At the r2SCAN level, warwickite-type BMgO4Sc shows an energy of formation of -3.19 eV per atom.
At the HSE06 level, corundum-type Ga2O3 shows an energy of formation of -1.93 eV per atom. In the lab, Ga2O3 (C2/m) shows a formation enthalpy of -1089 kJ/mol (298.15 K).
According to SCAN, orthorhombic HfRuY2 in Pnma, #62 has an energy of formation of -0.28 eV per atom.
According to LDA, rhombohedral Pt3Ru in R-3m, #166 has an energy of formation of 0.01 eV per atom.
According to r²SCAN+rVV10, trigonal MgSb2Te2 in P-3m1, #164 has an energy of formation of -0.43 eV per atom.
According to HSE06+D3, orthorhombic FH5In3O8Tl in Pmn21, #31 has an energy of formation of -1.38 eV per atom.
According to PBEsol, rhombohedral AgAu3O8Sc4 in R-3m, #166 has an energy of formation of -2.28 eV per atom.
At the r2SCAN level, tetragonal B6HLa in P4/mmm, #123 shows an energy of formation of -0.36 eV per atom.
At the r2SCAN level, monoclinic Al3GaO6 in Pc, #7 shows an energy of formation of -2.99 eV per atom.
At the r2SCAN level, tetragonal Ir4Ni in I4/m, #87 shows an energy of formation of 0.01 eV per atom.
According to r²SCAN+rVV10, tetragonal HfTe in I41md, #109 has an energy of formation of -0.78 eV per atom.
At the r²SCAN+rVV10 level, tetragonal AgAs2Cd2S6Tl in I-42m, #121 shows an energy of formation of -0.41 eV per atom.
At the r2SCAN level, monoclinic MgO2Zn in Cm, #8 shows an energy of formation of -2.25 eV per atom.
According to r2SCAN, triclinic N11Ta4Zr4 in P-1, #2 has an energy of formation of -1.40 eV per atom.
At the r²SCAN+rVV10 level, rhombohedral BaO2Y in R-3m, #166 shows an energy of formation of -3.11 eV per atom.
At the r²SCAN+rVV10 level, orthorhombic Al2As3Ga in Cmc21, #36 shows an energy of formation of -0.54 eV per atom.
According to r2SCAN, orthorhombic Ge2Mo4Sc2Si2Y in Immm, #71 has an energy of formation of -0.57 eV per atom.
At the r2SCAN level, tetragonal Ga5IrTi in P4/mmm, #123 shows an energy of formation of -0.41 eV per atom.
At the HSE06 level, ZnNi9O10 in P-1 shows an energy of formation of -1.47 eV per atom.
According to r2SCAN, triclinic Hf7O16Os in P1, #1 has an energy of formation of -3.37 eV per atom.
At the r2SCAN level, trigonal N3Ti4Zn2 in P-3m1, #164 shows an energy of formation of -1.37 eV per atom.
At the r2SCAN level, orthorhombic AlO4V2 in Imma, #74 shows an energy of formation of -2.82 eV per atom.
At the r2SCAN level, monoclinic BFLu16O55Zr15 in Pm, #6 shows an energy of formation of -3.65 eV per atom.
At the r2SCAN level, orthorhombic CeHf2N4 in Cmcm, #63 shows an energy of formation of -1.82 eV per atom.